First-principles data

| Compound | Symmetry | Case | Method | out-of-plane strain ε⊥ for the (0001) orientation [%] |
|---|---|---|---|---|
| trigonal HfZrSnSe6 | No. 149 | biaxially strained by -0.5% in the (0001) plane | r²SCAN+D3(BJ) | 0.276 |
| trigonal Y3As2Bi | No. 164 | biaxially strained by +1.6% in the (0001) plane | r2SCAN | -1.271 |